DFT results

According to B2GP-PLYP-D3(BJ)//ωB97X-D3(BJ), the removal of PH₃ from gaseous NiCl₂(PH₃) to leave NiCl₂ (remark: not checked against measurements) has a bond dissociation energy at 0 K of 0.86 eV.
According to PBE0-D3(BJ)//ωB97X-D3(BJ), the gas-phase dissociation MoMeF3 → MoMeF2 + F (remark: not checked against measurements) has a bond dissociation energy at 0 K of 4.97 eV.
At the PBE0-D3(BJ)//ωB97X-D3(BJ) level, the gas-phase dissociation GaBr3(OMe2) → GaBr2(OMe2) + Br (remark: not checked against measurements) shows a bond dissociation energy at 0 K of 3.72 eV.
According to PBE0-D3(BJ)//ωB97X-D3(BJ), the unimolecular decomposition of SbO₂Cl(g) to SbOCl(g) and O(g) (remark: not checked against measurements) has a bond dissociation energy at 0 K of 2.09 eV.
At the B2GP-PLYP-D3(BJ)//ωB97X-D3(BJ) level, the gas-phase dissociation TaMe → Ta + CH3 (remark: not checked against measurements; an atom's spin-orbit lowering may be too small) shows a bond dissociation energy at 0 K of 2.47 eV.
At the B2GP-PLYP-D3(BJ)//ωB97X-D3(BJ) level, the gas-phase dissociation SnH3(tBu) → SnH3 + tBu (remark: not checked against measurements) shows a bond dissociation energy at 0 K of 2.54 eV.
According to B2GP-PLYP-D3(BJ)//ωB97X-D3(BJ), the unimolecular decomposition of CHF₂CHF(g) to CHF₂CF(g) and H(g) (parent molecule: 1,2,2-trifluoroethyl radical) (remark: not checked against measurements) has a bond dissociation energy at 0 K of 4.14 eV.
At the CCSD(T)//ωB97X-D3(BJ) level, the gas-phase dissociation BMe(NEt2) → BMe + NEt2 (remark: not checked against measurements) shows a bond dissociation energy at 0 K of 4.03 eV.
At the B2GP-PLYP-D3(BJ)//ωB97X-D3(BJ) level, the gas-phase dissociation GeI3 → GeI2 + I (remark: not checked against measurements) shows a bond dissociation energy at 0 K of 1.11 eV.
At the CCSD(T)//ωB97X-D3(BJ) level, the removal of OH from gaseous RhF(OH) to leave RhF (remark: not checked against measurements) shows a bond dissociation energy at 0 K of 3.50 eV.
At the r2SCAN-D4//ωB97X-D3(BJ) level, the gas-phase dissociation AsH2 → AsH + H (remark: not checked against measurements) shows a bond dissociation energy at 0 K of 2.94 eV.
At the B2GP-PLYP-D3(BJ)//ωB97X-D3(BJ) level, the reaction CF₃OCF=CF₂(g) → CF₂OCFCF₂(g) + F(g) (parent molecule: perfluoro(methyl vinyl ether)) (remark: not checked against measurements) shows a bond dissociation energy at 0 K of 5.32 eV.